When the aqueous cleavage of the Si-As bond of SiH2(OH)-AsH2 (a cluster model of arsenic-doped silicon) by HF2⁻ with NH4⁺ (3 more waters included explicitly, 1 mol dm⁻³ etchant with its components already associated, proceeds associatively) is calculated with ωB97M-V/SMD//B3LYP-D4 (remark: this method missed its lab check), the gas-phase electronic energy component of the Gibbs free energy of activation at 25 °C is -9.6 kJ mol⁻¹, the solvation contribution to the Gibbs free energy of activation (implicit solvent, 25 °C) is 6.4 kJ mol⁻¹, the contribution of the zero-point energy change to the free energy of activation at 25 °C is 5.7 kJ mol⁻¹, the thermal enthalpy correction to ΔG‡ (excluding ZPE) at 25 °C is -0.8 kJ mol⁻¹ and the entropic contribution (−TΔS‡) to the Gibbs free energy of activation at 25 °C is 49.9 kJ mol⁻¹. When the SiH(GeH$_{3}$)$_{2}$-H cluster modelling SiGe, with its Si-H bond oxidized by H$_{2}$O$_{2}$ + HCl in aqueous solution (3 extra waters included explicitly, relative to the preassociated etchant at 1 M, single-step oxidation path) is calculated with ωB97M-V/SMD//B3LYP-D4 (remark: this method missed its lab check; probably too high, as this functional overestimates saddles with a long O-O bond), the gas-phase electronic energy component of the Gibbs free energy of activation at 25 °C is 69.1 kJ mol⁻¹, the solvation contribution to the Gibbs free energy of activation (implicit solvent, 25 °C) is 29.8 kJ mol⁻¹, the contribution of the zero-point energy change to the free energy of activation at 25 °C is -7.1 kJ mol⁻¹, the thermal enthalpy correction to ΔG‡ (excluding ZPE) at 25 °C is 3.0 kJ mol⁻¹ and the entropic contribution (−TΔS‡) to the Gibbs free energy of activation at 25 °C is 47.0 kJ mol⁻¹. We ran ωB97M-V/SMD//B3LYP-D4 on the aqueous cleavage of the Si-As bond of SiF3-AsH2 (a cluster model of arsenic-doped silicon) by HF (3 further explicit waters, etchant at 1 mol/L, associative path) (remark: this method missed its lab check) and found that its gas-phase electronic energy component of the Gibbs free energy of activation at 25 °C is 74.3 kJ mol⁻¹, its solvation contribution to the Gibbs free energy of activation (implicit solvent, 25 °C) is -88.7 kJ mol⁻¹, its contribution of the zero-point energy change to the free energy of activation at 25 °C is 6.6 kJ mol⁻¹, its thermal enthalpy correction to ΔG‡ (excluding ZPE) at 25 °C is 0.3 kJ mol⁻¹ and its entropic contribution (−TΔS‡) to the Gibbs free energy of activation at 25 °C is 51.5 kJ mol⁻¹. When the cleavage of the Ge–Ge bond in the Ge cluster model Ge(GeH$_{3}$)(OH)F-GeH$_{3}$ by aqueous HF$_{2}$⁻ (extra explicit waters: 3, etchant: 1 M, mechanism: associative) is calculated with ωB97M-V/SMD//B3LYP-D4 (remark: this method missed its lab check; ωB97M-V's barriers for Ge and SiGe are far above those from measured etch rates), the gas-phase electronic energy component of the Gibbs free energy of activation at 25 °C is -7.4 kJ mol⁻¹, the solvation contribution to the Gibbs free energy of activation (implicit solvent, 25 °C) is 75.2 kJ mol⁻¹, the contribution of the zero-point energy change to the free energy of activation at 25 °C is -0.7 kJ mol⁻¹, the thermal enthalpy correction to ΔG‡ (excluding ZPE) at 25 °C is -2.0 kJ mol⁻¹ and the entropic contribution (−TΔS‡) to the Gibbs free energy of activation at 25 °C is 59.6 kJ mol⁻¹.